Compound, Symmetry, Case, Theory, Remark, Result
ZnEt2 adsorbed on bare α-Al2O3(0001), -, "coverage 0.73 per nm², intact", r2SCAN+rVV10, "at best metastable, as a reacted form is lower in r2SCAN+rVV10", shortest bond from adsorbate Zn to surface Al 2.71 Å; shortest bond from adsorbate C to surface Al 2.13 Å; shortest bond from adsorbate Zn to surface O 1.95 Å; largest change in Zn-C bond length on adsorption 0.246 Å; largest change in C-H bond length on adsorption 0.023 Å
monoclinic hafnia, -, "C interstitial defect, charge +4, atom: O with 1 C at 1.39 Å and 3 Hf at 2.22 to 2.81 Å, 1.4 Å from the defect", PBEsol ΔSCF on r2SCAN geometries, such values missed their lab check, core-level O 1s binding-energy shift (relative to the same site in the perfect crystal) 2.87 eV; core-level O 1s binding-energy shift (relative to the mean over O's sites in the perfect crystal) 2.63 eV
decomposition of adsorbed CNH to adsorbed NH and adsorbed atomic carbon on Al/Ir-terminated IrAl(110), -, -, r2SCAN+rVV10//rev-vdW-DF2, the same calculation in rev-vdW-DF2 missed its lab check, activation barrier from the adsorbed reactant 2.05 eV
Cu3Au, Pm-3m, "slip by 1/2[1-10] on (111), between atomic planes 2.09 Å apart, under 3% compressive strain along the plane's normal, counting the work against that constant stress", LDA on r2SCAN geometries, not checked against measurements, unstable stacking fault energy (relaxed only along the normal) 752 mJ/m²; fault energy after the whole slip (relaxed only along the normal) 184 mJ/m²
polar Pca2_1 HfO2(001) slab between the Ti faces of two TiN(111) electrodes shorted together, -, "6 cation planes thick, rock-salt TiN strained to fit the film, abrupt single-domain model, polarization counted from cubic fluorite", LDA on r2SCAN+rVV10 geometries, the same calculation in HSE06 missed its lab check; the film is so thin that its interfaces distort its middle, electron barrier (interface that the polarization points away from) 0.88 eV; electron barrier (interface that the polarization points toward) 0.98 eV; hole barrier (interface that the polarization points away from) 3.40 eV; hole barrier (interface that the polarization points toward) 3.30 eV
clean AlN(000-1)-2×2 with Al adatoms, -, "neutral In atom on Al's site, 1.00 nm² cell", ωB97M-V//r2SCAN+rVV10, r2SCAN+rVV10 missed its lab check, segregation energy from the sixth atomic layer to the second atomic layer (negative if favourable) -1.30 eV; segregation energy from the sixth atomic layer to the fourth atomic layer (negative if favourable) -0.05 eV
aqueous cleavage of the Hf-O bond of Hf(OH)3-OZr(OH)3 (a cluster model of doped or mixed HfO2) by HF with H3O⁺, -, "3 further explicit waters, etchant at 1 mol/L, its parts already together, a path on which the metal first binds the new group", ωB97M-V/SMD//B3LYP-D4, "this method missed its lab check; another path, with a much lower barrier, may be taken instead; the metal has fewer neighbors than in many solids, so may react far more easily than its film; the metal may hold too few waters; ωB97M-V's barriers on metals are below measured ones; forms with a further bridge, which can be much lower, were left out", gas-phase electronic part of the Gibbs energy barrier at 25 °C 94.2 kJ/mol; continuum solvation part of the Gibbs energy barrier at 25 °C -32.3 kJ/mol; zero-point part of the Gibbs energy barrier at 25 °C 4.1 kJ/mol; thermal enthalpy part of the Gibbs energy barrier at 25 °C -4.2 kJ/mol; entropic (-TΔS) part of the Gibbs energy barrier at 25 °C 8.6 kJ/mol
gas-phase dissociative ionization e⁻ + SnHMe3 → SnMe3 + H⁺ + 2 e⁻, -, -, ωB97M-V//ωB97X-D3(BJ), not checked against measurements, thermochemical threshold energy at 0 K 16.70 eV
adlayer of iPr-dad on Al/Co-terminated CoAl(110), -, "1.6 nm² cell, iPr-dad: 1,4-diisopropyl-1,4-diazabutadiene", optB88-vdW//rev-vdW-DF2, "not checked against measurements; a forced packing, past saturation", mean adsorption energy per adsorbate (negative if bound) (2.5 per nm²) -1.82 eV
the gas-phase dissociative ionization e⁻ + Ga(allyl)Me2 → Ga(allyl)Me + CH3⁺ + 2 e⁻, -, -, ωB97M-V//ωB97X-D3(BJ), not checked against measurements, thermochemical threshold energy at 0 K 12.93 eV
the reaction Ru(CH2CHCHCH2)(PhEt)* → Ru(CH2CHCHCH2)* + PhEt* on Ru(0001) precovered with 7.5 NH per nm², -, "1.59 nm² cell, PhEt: ethylbenzene", RPBE//rev-vdW-DF2, the saddle is mainly another motion than the bond's breaking, "energy of the transition state relative to the gas-phase reactant 3.00 eV; energy of the transition state less that on the clean surface, both relative to the gas 3.32 eV"
bare Rh(111) surface, -, "O atom (bonded to H, and to 3 Rh of the surface) of intact adsorbed OH, coverage 1.01 per nm²", PBEsol ΔSCF on r2SCAN+rVV10 geometries, not checked against measurements, "core-level O 1s binding-energy shift (relative to O bonded to 2 H in gaseous H2O, after adding the adsorbate-free surface's work function) -3.15 eV"